compound; case; theory; remark; initial-state Ga 1s binding-energy shift (relative to its element's mean in the defect-free film) [eV]; initial-state Ga 1s binding-energy shift (relative to the same atom without the defect) [eV]
reduced-density amorphous InGaZnO4 (ρ = 4.75 g cm⁻³); "Ga atom (bonded to 4 O; 3.63 Å from the defect) at an O vacancy (charge +2; the missing O was bonded to 2 In and 1 Ga; nearest metals Ga at 1.7 Å, In at 2.5 Å, In at 2.7 Å, Zn at 3.1 Å and In at 3.4 Å)"; r²SCAN; "not checked against measurements; a learned potential made the glass; without the cell's charged background, about 0.2 eV higher per unit of positive charge; with the core hole its sign may differ"; 0.64; 0.27